Calculated properties

isolated system of one neutral iron atom and one neutral gold atom, lowest-energy state found, with respect to the isolated atoms by scalar-relativistic CCSD(T) (remark: not checked against measurements) -> interaction energy (0.35 Å apart) 7392.2 eV, interaction energy (0.9 Å apart) 257.6 eV, interaction energy (1 Å apart) 159.0 eV, interaction energy (1.1 Å apart) 100.6 eV, interaction energy (1.2 Å apart) 64.91 eV, interaction energy (1.3 Å apart) 41.99 eV
isolated system of one neutral aluminum atom and one neutral technetium atom, lowest-energy state found, with respect to the isolated atoms by scalar-relativistic ωB97M-V (remark: not checked against measurements) -> interaction energy (1.8 Å apart) 0.779 eV, interaction energy (2 Å apart) -0.913 eV, interaction energy (2.2 Å apart) -1.552 eV
an isolated pair of neutral Be and Hg atoms, lowest electronic state found, relative to the separate atoms by scalar-relativistic PBE0 (remark: not checked against measurements) -> interaction energy (0.15 Å apart) 9239.8 eV, interaction energy (0.2 Å apart) 5122.1 eV, interaction energy (0.25 Å apart) 3161.3 eV, interaction energy (0.3 Å apart) 2088.0 eV, interaction energy (0.35 Å apart) 1428.4 eV, interaction energy (0.4 Å apart) 1002.5 eV
isolated system of one neutral lithium atom and one neutral iron atom, lowest-energy state found, with respect to the isolated atoms by scalar-relativistic ωB97M-V (remark: not checked against measurements) -> interaction energy (0.07 Å apart) 9740.3 eV, interaction energy (0.1 Å apart) 5735.1 eV, interaction energy (0.125 Å apart) 4028.3 eV, interaction energy (0.15 Å apart) 2969.3 eV, interaction energy (0.2 Å apart) 1744.9 eV, interaction energy (0.25 Å apart) 1086.2 eV
isolated system of one neutral sulfur atom and one neutral chromium atom, lowest-energy state found, with respect to the isolated atoms by scalar-relativistic r2SCAN (remark: not checked against measurements) -> interaction energy (0.2 Å apart) 7416.2 eV, interaction energy (0.25 Å apart) 4752.2 eV, interaction energy (0.3 Å apart) 3122.0 eV, interaction energy (0.35 Å apart) 2121.6 eV, interaction energy (0.4 Å apart) 1497.4 eV, interaction energy (0.45 Å apart) 1084.3 eV
isolated system of one neutral silicon atom and one neutral tin atom, lowest-energy state found, with respect to the isolated atoms by scalar-relativistic CCSD(T) (remark: not checked against measurements) -> interaction energy (2.2 Å apart) -2.147 eV
isolated system of one neutral yttrium atom and one neutral osmium atom, lowest-energy state found, with respect to the isolated atoms by scalar-relativistic PBE0 (remark: not checked against measurements) -> interaction energy (0.8 Å apart) 616.5 eV, interaction energy (0.9 Å apart) 370.2 eV, interaction energy (1 Å apart) 223.3 eV
an isolated pair of neutral Zr and La atoms, lowest electronic state found, relative to the separate atoms by scalar-relativistic ωB97M-V (remark: not checked against measurements) -> interaction energy (0.35 Å apart) 8559.9 eV, interaction energy (0.4 Å apart) 5878.0 eV, interaction energy (0.45 Å apart) 4220.9 eV, interaction energy (0.5 Å apart) 3128.1 eV, interaction energy (0.6 Å apart) 1786.7 eV, interaction energy (0.7 Å apart) 1036.1 eV